## GeSi5 in C222, -1.5% biaxial strain parallel to (001)
MACE-MPA-0 (machine-learned potential) results
energy relative to the unstrained cell: 3.622 meV/atom
mean in-plane stress, positive in tension: -1.872 GPa

## epsilon-Bi2O3, ε_[100] = -1%, uniaxial
evGW0@PBEsol results
computed band gap: 3.20 eV
lab value: unstrained Bi2O3 (P21/c): band gap = 2.8 eV (approximate)

## Bi3SbV4O16 in P2, -1.6% biaxial strain parallel to (100)
PBEsol results
energy relative to the unstrained cell: 3.199 meV/atom
mean in-plane stress, positive in tension: -2.220 GPa

## NbCo2 in P63/mmc, -0.5% uniaxial strain along [0001]
PBEsol results
lattice constant a: 4.719 Å
lattice constant c: 7.613 Å
density: 9.537 g/cm³
mean distance to the nearest neighbour: 2.474 Å
shortest distance from Co to its first shell of neighbours: 2.333 Å
longest distance from Co to its first shell of neighbours: 2.385 Å

## GeSiO4 in I41md
QSGW results
computed band gap: 7.20 eV

## In2MgGeN4 in Pmm2
HISS results
computed smallest direct gap: 1.711 eV

## Mg4La4BiSb3O2 in Amm2
r²SCAN results
formation energy: -1.49 eV per atom

## SnPtU in P-62m, ε_[1-100] = +1%, uniaxial
HISS results
computed band gap: 0.00 eV

## CIN in Pmmn
HSE06+D3(BJ) results
computed band gap: 4.89 eV

## Sn2Zn4S3Se3 in Cm
GW (G0W0@PBEsol) results
computed band gap: 1.43 eV

## Co2FeB4 in Immm
PET-OMat-S (machine-learned potential) results
bulk modulus: 283 GPa

## YCs3F6 in Fm-3m
LDA (VWN) results
computed smallest direct gap: 5.674 eV

## ZrSrSbPO8 in Cm
SevenNet-0 (machine-learned potential) results
remark: without LO-TO splitting
highest zone-center phonon: 1076 cm⁻¹

## ZrMn6GaSi5 in P-6m2
SevenNet-l3i5 (machine-learned potential) results
bulk modulus: 173 GPa

## In2B2NAs3 in Amm2, at 9 GPa
r²SCAN results
volume: 15.8 Å³ per atom

## Fe13Ni in Amm2, +1.5% biaxial strain in the (100) plane
PBEsol results
remark: doubtful
volume: 10.2 Å³ per atom